Computed values

Calculations on Cu2CdGeS2Te2 (space group Fmm2, orthorhombic) with SOGGA yield a formation enthalpy of -0.21 eV per atom. Calculations on LaInS3 (space group Cmc2_1, orthorhombic) with HSE06+D3(BJ) (remark: doubtful: it includes the strain energy of another functional's geometry) yield a formation enthalpy of -1.57 eV per atom. Calculations on Ge2SnSSe2 (space group C2, monoclinic) (C2 atomic arrangement with 56% mixed pairs) with LDA yield a formation enthalpy of -0.29 eV per atom. With PBEsol, we obtain for Pd2PtCd2S8 (space group C2/m, monoclinic) a formation enthalpy of -0.32 eV per atom.